Computed values

According to r²SCAN, Ag1 B2 Cu1 Se4 (space group No. 2) (remark: doubtful: the cell and its end members may not have kept one structure) has a formation energy referenced to the C2/m phases of CuBSe$_2$ and AgBSe$_2$ of -4.354 meV atom⁻¹.
According to GGA-PBEsol, Li2Ga2S2TeSe (space group C2) has a low-frequency dielectric constant of 9.0.
At the PBEsol on HSE06 bands+SOC level, InGaAl2N4 (space group I-4) (+3% biaxial strain in the (001) plane) shows an electron mobility averaged over all directions at 300 K of 817.5 cm² V⁻¹ s⁻¹, an average electron mobility in the strained plane at 300 K of 856.6 cm² V⁻¹ s⁻¹, a 300 K electron mobility, perpendicular to the plane of strain of 739.2 cm² V⁻¹ s⁻¹, a μ$_p$ at 300 K (isotropic average) of 38.75 cm² V⁻¹ s⁻¹, an average μ$_h$ in the strain plane at 300 K of 30.16 cm² V⁻¹ s⁻¹ and a hole mobility μ$_⊥$ at 300 K (perpendicular to the strain plane) of 55.93 cm² V⁻¹ s⁻¹.
At the r²SCAN level, ordered In$_{0.5}$Al$_{0.5}$N (space group No. 166) (biaxial ε$_∥$ = +3.6%, (0001) plane) shows a volume per atom of 11.1 Å³/atom.
According to r²SCAN, Al4 Fe1 Pd3 (space group No. 123) has a density of states within about 0.2 eV of the Fermi energy of 0.319 states/eV per atom.
At the r²SCAN level, N2 O1 Ti2 (space group No. 139) (remark: doubtful: two programs disagree under PBEsol) shows an orientation-averaged linear thermal expansion coefficient α$_L$(300 K) of 1.573 ppm/K.
At the HSE12s level, Ni5PdCu2 (space group I4/mmm) shows a density of states within about 0.2 eV of the Fermi energy of 0.283 states/eV per atom, a spin polarisation in the vicinity of the Fermi level of -18.78 % and a maximum site-projected spin moment of 1.624 μB.
According to DSH, N4 Sc2 W1 (space group No. 70) has a calculated direct gap E$_g$,dir of 2.013 eV.
At the r²SCAN level, Al2 S5 Se1 Zn3 (space group No. 146) (biaxial ε$_∥$ = -0.5%, (0001) plane) shows a length of lattice vector a of 6.604 Å, a lattice parameter c of 18.43 Å, a mass density of 3.503 g/cm3, a mean nearest-neighbor separation of 2.297 Å, a shortest S–neighbor distance in the first coordination shell of 2.262 Å and a maximum first-shell bond length around sulfur of 2.388 Å.
At the MACE-MPA-0 (machine-learned potential) level, Ga1 Pd7 (space group No. 225) (cell parameters taken from Pd$_7$Sn) (remark: without LO-TO splitting) shows a highest Γ-point phonon frequency of 198 cm-1.
At the HSE level, Ca1 Li2 Na2 P2 (space group No. 166) (cell parameters taken from Na$_2$Li$_2$SrP$_2$) shows a calculated direct gap E$_g$,dir of 1.727 eV.
According to r²SCAN, LaAuO2 (space group R-3m) (+1.5% biaxial strain in the (0001) plane, other dimensions held) has a frequency of the lowest Γ-point optical mode (negative values denote imaginary frequencies) of 79.67 cm-1.